Q: What does r2SCAN on HSE06 geometries give for Cr on Si's site in diamond cubic Si [Fd-3m] (charge -1, spin 3/2, about C3v symmetry, nucleus: Si with 4 Si at 2.36 Å, 5.95 Å from the atom with the most spin, mean of 6 alike)?
A: The net spin on the atom (in its Voronoi cell) is -0.011 electrons.

Q: What does PBEsol on HSE06 geometries give for V_{C} in 3C-carborundum (3C polytype, charge +1, spin 1/2, about Cs symmetry, nucleus: Si with 4 C at 1.87 to 1.88 Å, 4.5 Å from the atom with the most spin, mean of 4 alike) (remark: not a gapped ground state in this method)?
A: The net spin on the atom (in its Voronoi cell) is 0.007 electrons.